DFT results

Within DFT (PBEsol), Y4Sc5Zr2Rh9B16 (P6/mmm, no. 191) is found to have a B0 of 191 GPa. Within r2SCAN meta-GGA, EuCo2C2 (I4/mmm, no. 139) is found to have a B0 of 157 GPa. Within r2SCAN meta-GGA, TiNb2MoAs4 (Pm, no. 6) is found to have a B0 of 145 GPa. MoSi2-type FeAl2 (spin-restricted) was studied in r2SCAN meta-GGA, where its B0 equals 164 GPa. Within r2SCAN meta-GGA, FeAlB (Cmcm, no. 63) is found to have a B0 of 180 GPa. Within DFT (PBEsol), Ba13Nb6Mo10O48 (C2, no. 5) is found to have a B0 of 197 GPa. Within r2SCAN meta-GGA, Mn4Ge (C2/m) is found to have a B0 of 77 GPa. KHgAs (P63/mmc, no. 194) was studied in r2SCAN+rVV10, where its B0 equals 32 GPa. Within r2SCAN+U, perovskite CdVO3 is found to have a B0 of 200 GPa. MgCd2TeSe2 (I-4m2, no. 119) was studied in r2SCAN+rVV10, where its B0 equals 48 GPa. Cd2MnO4 (I4/mmm, no. 139) was studied in r2SCAN meta-GGA, where its B0 equals 183 GPa. Within r2SCAN meta-GGA, TaAu2 (I4/mmm, no. 139) is found to have a B0 of 175 GPa. Within r2SCAN meta-GGA, CrIr2MoO10 (P1, no. 1) is found to have a B0 of 158 GPa. Within r2SCAN meta-GGA, ZrNb3C4 (R-3m, no. 166) is found to have a B0 of 291 GPa. Within r2SCAN+rVV10, CaPbO3 (R3c) is found to have a B0 of 125 GPa. CoNi6Ga (P-6m2, no. 187) was studied in DFT (PBEsol), where its B0 equals 220 GPa.